Calculated properties

amorphous SiO2 with 4.1 OH per nm², reaction Ru(PhEt)(Et-chd) → Ru(PhEt)* + Et-chd (Ru(PhEt)(Et-chd) = (1-ethyl-1,4-cyclohexadiene)(ethylbenzene)ruthenium) at a full inhibitor layer of bis(dimethylamino)dimethylsilane (bound by SiMe2(NMe2)2 + H* → SiC4H12N* + C2H7N; 2.1 per nm²), 1.45 nm² cell, gas at 10 Pa by transition-state theory on rev-vdW-DF2//r2SCAN+rVV10 (remark: not checked against measurements; from a constrained structure, not a true saddle; one patch of a glass that a learned potential made; the slab has a lower form; the true top may be higher; with estimated vibrations) => k$_{B}$ T² d ln k/dT for the reaction from the adsorbed state at 250 °C 3.08 eV, log10 of the rate constant from the adsorbed state in s⁻¹ at 250 °C -16.6, log10 of the reaction probability at 250 °C -29.2